| Formula | Space group | System | Method | Remark | Result |
|---|---|---|---|---|---|
| naquite (FeSi) | - | Mn_Fe, 12.5% Mn doping | r2SCAN | doubtful: the moment doesn't fit the electron count, so bands are partly filled on this k-mesh | net magnetic moment of the simulation cell (spin only) 9.18 μ_B; largest local spin magnetic moment μ_spin 2.725 μ_B |
| Ga₃YN₄ | P4̄3m | Zn_Y, 1-in-4 replacement | PBEsol | - | net magnetic moment of the simulation cell (spin only) 1 μ_B; largest local spin magnetic moment μ_spin 0.125 μ_B |
| LiSrTiH₆ | F4̄3m | Pt_Ti, 1-in-4 replacement | PBE | - | net magnetic moment of the simulation cell (spin only) 4 μ_B; largest local spin magnetic moment μ_spin 0.838 μ_B |
| Sn₃GeO₈ | Immm | Bi_Sn (site 2 of 2), 1-in-6 replacement | LDA | doubtful | net magnetic moment of the simulation cell (spin only) 0.000 μ_B; largest local spin magnetic moment μ_spin 0.000 μ_B |
| Sb₂STe₂ | P3m1 | V_Sb× (site 5 of 6), 45-site supercell | r2SCAN | doubtful | net magnetic moment of the simulation cell (spin only) 0.007 μ_B; largest local spin magnetic moment μ_spin 0.000 μ_B |
| SnGe₂Si₃N₈ | Pm | C_N (site 2 of 8), 4.17% C doping | PBEsol | - | net magnetic moment of the simulation cell (spin only) 1 μ_B; largest local spin magnetic moment μ_spin 0.358 μ_B |
| MgCr₂O₄ | I4₁/amd | F_O, 1-in-16 replacement | r2SCAN | - | net magnetic moment of the simulation cell (spin only) 1 μ_B; largest local spin magnetic moment μ_spin 2.694 μ_B |
| Mg₄SnSiO₈ | F4̄3m | Si_Mg×, 28-site supercell | r2SCAN | doubtful: the moment doesn't fit the electron count, so bands are partly filled on this k-mesh | net magnetic moment of the simulation cell (spin only) 1.208 μ_B; largest local spin magnetic moment μ_spin 0.303 μ_B |
| Al₂InGaO₆ | R3 | Mo_Al (site 2 of 2), 1-in-8 replacement | r2SCAN | - | net magnetic moment of the simulation cell (spin only) 3 μ_B |
| diamond cubic Si | Fd3̄m | Cuᵢ×, 32-site supercell | PBEsol | doubtful | net magnetic moment of the simulation cell (spin only) 0.173 μ_B; largest local spin magnetic moment μ_spin 0.012 μ_B |
| Zr₃TiO₈ | I4̄2m | Hᵢ×, 24-site supercell | LAK | - | net magnetic moment of the simulation cell (spin only) 1 μ_B; largest local spin magnetic moment μ_spin 0.639 μ_B |
| H4PF | P63mc | Se substituting for F, 1 in 6 | PW91 | - | net magnetic moment of the simulation cell (spin only) 1 μ_B; largest local spin magnetic moment μ_spin 0.368 μ_B |
| Ge₂SiN₄ | I4̄2d | In_Ge, 25% In doping | PBEsol | - | net magnetic moment of the simulation cell (spin only) 1 μ_B; largest local spin magnetic moment μ_spin 0.136 μ_B |
| InAlO₃ | R32 | Cd_Al, 25% Cd doping | PBE | - | net magnetic moment of the simulation cell (spin only) 1 μ_B; largest local spin magnetic moment μ_spin 0.120 μ_B |
| ZrO₂ | Pca2₁ | Nb_Zr, 1-in-8 replacement | PBEsol | - | net magnetic moment of the simulation cell (spin only) 1 μ_B |
| Ga4P3As | P-4m2 | neutral P vacancy (site 2 of 2), 32-atom cell | PBE | - | net magnetic moment of the simulation cell (spin only) 0.917 μ_B; largest local spin magnetic moment μ_spin 0.070 μ_B |
| GaAl4P5 | Cm | neutral Cu interstitial, 30-atom cell | HSEsol | doubtful | net magnetic moment of the simulation cell (spin only) 0.500 μ_B; largest local spin magnetic moment μ_spin 0.036 μ_B |
| enargite Cu₃AsS₄ | - | Co_Cu (site 1 of 2), 1-in-12 replacement | PBE | - | net magnetic moment of the simulation cell (spin only) 2.006 μ_B; largest local spin magnetic moment μ_spin 1.635 μ_B |
| layered hexagonal AlN | P63/mmc | O substituting for N, 1 in 24 | vdW-DF2 | doubtful | net magnetic moment of the simulation cell (spin only) 0.250 μ_B; largest local spin magnetic moment μ_spin 0.018 μ_B |
| Li₂CuVS₄ | P4̄2m | Mo_V, 1-in-4 replacement | PBE | - | net magnetic moment of the simulation cell (spin only) 0.999 μ_B; largest local spin magnetic moment μ_spin 0.543 μ_B |
| vacancy-ordered double perovskite Rb₂SnBr₆ | - | In_Sn, 1-in-4 replacement | r2SCAN | doubtful | net magnetic moment of the simulation cell (spin only) 0.496 μ_B; largest local spin magnetic moment μ_spin 0.039 μ_B |
| shandite-type Co₃Sn₂S₂ | - | Ge_Sn (6-fold site), 1-in-8 replacement | PBE | - | net magnetic moment of the simulation cell (spin only) 4 μ_B; largest local spin magnetic moment μ_spin 0.358 μ_B |
| WMoS₄ | P6̄m2 | Bi_Mo, 1-in-4 replacement | LDA | doubtful | net magnetic moment of the simulation cell (spin only) 0.000 μ_B; largest local spin magnetic moment μ_spin 0.000 μ_B |
| GaAl₅As₄Sb₂ | P1 | Si_Al (site 3 of 5), 1-in-10 replacement | HSE06 | doubtful | net magnetic moment of the simulation cell (spin only) 0.488 μ_B; largest local spin magnetic moment μ_spin 0.039 μ_B |